Simulation summary

r2SCAN+rVV10 run on bare (110) face of tungsten, reaction MoF6 → MoF5* + F* at a full inhibitor layer of (dimethylamino)trimethylsilane (bound by SiMe3(NMe2) → SiC5H14N* + ½ H2; 2.0 per nm²), 1.48 nm² periodic slab model (remark: an unconfirmed saddle; the inhibitors move aside, over an unknown barrier) finished: reacting Mo-F distance at the transition state = 2.87 Å, reacting F-W distance at the transition state = 1.98 Å